* (110)-oriented triclinic Ag2PdSnF8 surface (P-1, no. 2), top layer F, then F and F, from the bulk band edges: HSE06 E_vac − E_CBM 4.9 eV
* orthorhombic Sr2ZrO4 (Pbam, no. 55), lithium substitutional on strontium (Li(Sr)): r2SCAN with HSE06 band edges 0–0 transition energy for electron capture starting from charge state 0 4.07 eV, reorganisation energy λ for electron capture by a centre of charge 0 1.32 eV, mean energy of the phonons coupled to electron capture by a center of charge 0 45 meV, Huang–Rhys factor S (lower bound, electron capture, q = 0) 29.1, classical ΔE_b for nonradiative electron capture at charge 0 1.42 eV, emission peak energy for radiative electron capture in charge state 0 2.75 eV
* Ba2SrRuO6 (I4/m), (101) surface, ending in half a plane of Sr over O: r2SCAN work function Φ 2.4 eV
* trigonal ordered Mg0.125Zn0.875O (P3m1, no. 156), oxygen interstitial (O(i)): r2SCAN with HSE06 band edges (remark: further charges may be stable) (0/1+) defect level above the top of the valence band 0.79 eV, (0/1+) defect level below the bottom of the conduction band 2.02 eV, (2-/0) defect level above the top of the valence band 2.51 eV, (2-/0) defect level below the bottom of the conduction band 0.30 eV
* CdZnTe2 (P3m1), (10-12) surface, ending in half a plane of Te over Zn, from the bulk band edges: HSE06 E_vac − E_CBM 4.4 eV
* Ti5Se4 (I4/m), (310) surface, ending in Se over Ti, Se and Ti: r2SCAN work function Φ 3.6 eV
* Ru2Ge3 (Pbcn), B on Ge's site, site 8d at 0.17 0.07 0.59: r2SCAN with HSE06 band edges (1-/0) defect level above the top of the valence band 0.00 eV, (1-/0) defect level below the bottom of the conduction band 0.87 eV
* rhombohedral K3Au3Sb2 (R-3m, no. 166), gold vacancy (V(Au)): r2SCAN+rVV10 with HSE06 band edges PL FWHM (300 K, hole capture, initial charge -1) 0.21 eV
* SrNb2O6 (P21/c), (10-1) surface, ending in O (out of Nb2O) over O, O, O, 2 Nb (out of Nb2O) and O: r2SCAN occupied surface-state energy referenced to the valence band top 0.36 eV, isotropic surface stress f (tensile positive) 1.4 N/m
* orthorhombic Lu2ZrO5 (Cmcm, no. 63), niobium substitutional on zirconium (Nb(Zr)): HSE06 (0/1+) defect level above the top of the valence band 3.96 eV, (0/1+) defect level below the bottom of the conduction band 1.83 eV, (1-/0) defect level above the top of the valence band 4.90 eV, (1-/0) defect level below the bottom of the conduction band 0.90 eV
* (001)-oriented monoclinic CaYCuTe3 surface (P2_1/m, no. 11), top layer 2 Te, then Y: r2SCAN+rVV10 isotropic surface stress f (tensile positive) 0.7 N/m
* (131)-oriented orthorhombic LiLa4NiO8 surface (Cmmm, no. 65), top layer half a plane of O, then 2 La: r2SCAN+U occupied surface-state energy referenced to the valence band top 0.20 eV, energy of the lowest unoccupied surface state below the CBM 0.50 eV, isotropic surface stress f (tensile positive) 0.5 N/m
* Sc0.25Fe0.75F3 (R-3c, no. 167), randomly substituted solid solution: HSE06 computed VBM–CBM gap 5.4 eV
* (100)-oriented orthorhombic Ca3InP3 surface (Pnma, no. 62), top layer half a plane of P, then Ca, Ca, P, Ca, InP, InP, Ca, P, Ca, Ca and 2 P: r2SCAN vertical relaxation of surface phosphorus (negative towards the centre of the slab) -0.09 Å
* cubic lithium aluminum nitride (Li3AlN2) (Ia-3, no. 206), carbon substitutional on nitrogen (C(N)), site 24d at 0.22 0 0.25: r2SCAN with HSE06 band edges (0/1+) defect level above the top of the valence band 0.99 eV, (0/1+) defect level below the bottom of the conduction band 3.16 eV, (1-/0) defect level above the top of the valence band 2.10 eV, (1-/0) defect level below the bottom of the conduction band 2.05 eV
* monoclinic HfO2 (P21/c), C on O's site next to W on Hf's site: r2SCAN (remark: the host may rearrange around C_O–W_Hf(+4); C_O–W_Hf can rearrange into a lower defect) (2+/4+) defect level above the top of the valence band 1.37 eV